Calculated properties

DD-PBE0 on HSE06 geometries run on wurtzite GaN (P63mc), vacancy of Ga next to interstitial H, charge 0, spin 1, about Cs symmetry, nucleus: Ga with 4 N at 1.93 to 1.95 Å, 1.93 Å from the atom with the most spin, mean of 2 alike, the lower in isotropic coupling's size of 2 such finished: ⁶⁹Ga quadrupole coupling constant = 10.9 MHz, local spin population from Voronoi analysis = -0.005 electrons